| compound | case | theory | remark | result |
|---|---|---|---|---|
| a free-standing (101) film of 8 cation layers cut from polar orthorhombic (Pca21) Hf0.5Zr0.5O2 | polar axis c, Hf and Zr in alternate planes, with 1 × (NH2⁻ added on the positive face and H⁺ added on the negative face) per 37 Å² cell | one-shot HSE06 on r²SCAN+rVV10 orbitals and geometries | this method missed its lab check; sensitive to the arrangement of H; the k-mesh can miss a band edge | bulk-referenced ionization potential of the positively polarized surface 7.26 eV; bulk-referenced ionization potential of the negatively polarized surface 6.84 eV |
| isolated slab with 6 metal-atom layers built from bulk P21/c ZrO2 in the (001) orientation | with 1 × (O replaced by NH) on each face per 27 Å² cell | r²SCAN+rVV10 | not checked against measurements; sensitive to the arrangement of H; the k-mesh can miss a band edge | ionisation energy I (mean of top and bottom faces) 5.54 eV; electron affinity referenced to the mean vacuum level of the two surfaces 2.46 eV; calculated band-gap energy (counting any surface states) 3.1 eV |
| a free-standing (011) film of 4 cation layers cut from polar orthorhombic (Pca21) HfO2 | polar axis c, with 1 × (OH⁻ added on the positive face and H⁺ added on the negative face) per 37 Å² cell | one-shot HSE06 on r²SCAN+rVV10 orbitals and geometries | not checked against measurements; sensitive to the arrangement of H; the k-mesh can miss a band edge | ionization potential of the positively poled surface 7.79 eV; IP on the negative side of the polarization 6.63 eV; electron affinity of the positive polar surface 2.42 eV; depth of the conduction band minimum below the vacuum level of the negative polar face 1.25 eV; calculated band-gap energy (counting any surface states) 5.4 eV |
| cubic ZnO (100) slab model (rock salt, Fm-3m, 5 cation layers, no substrate) | bare | one-shot HSE06 on r²SCAN+rVV10 orbitals and geometries | this method missed its lab check; the k-mesh can miss a band edge | mean bulk-based ionization potential (IP) of the top and bottom surfaces 6.30 eV |
| a free-standing (100) film of 6 cation layers cut from θ (C2/m) Al2O3 | indexed on a 11.8 × 2.9 × 5.6 Å cell, in-plane lattice relaxed, with areas as cut, bare | HSE06 on r²SCAN+rVV10 geometries | this method missed its lab check; the k-mesh can miss a band edge | mean bulk-based ionization potential (IP) of the top and bottom surfaces 7.82 eV |
| free-standing rutile (P42/mnm) GeO2(101) slab with 6 cation layers | 2×1 cell, with 1 H2O taken up on each face per 46 Å² cell | r²SCAN+rVV10 | the same calculation in HSE06 missed its lab check; sensitive to the arrangement of H; the k-mesh can miss a band edge | mean bulk-based ionization potential (IP) of the top and bottom surfaces 7.86 eV |
| isolated TiO2(110) slab of 12 cation layers cleaved from bulk anatase (I41/amd) | with 1 H2O taken up on each face per 25 Å² cell | r²SCAN+rVV10 | the same calculation in HSE06 missed its lab check; sensitive to the arrangement of H; the k-mesh can miss a band edge | mean bulk-based ionization potential (IP) of the top and bottom surfaces 7.86 eV |
| freestanding corundum-type Ga2O3 (α phase, R-3c) nanosheet with (0001) faces and a thickness of 5 cation layers | indexed on a 5.0 × 5.0 × 13.4 Å cell, bare | r²SCAN+rVV10 | not checked against measurements; the k-mesh can miss a band edge | ionisation energy I (mean of top and bottom faces) 7.09 eV; electron affinity referenced to the mean vacuum level of the two surfaces 3.58 eV; calculated band-gap energy (counting any surface states) 3.5 eV |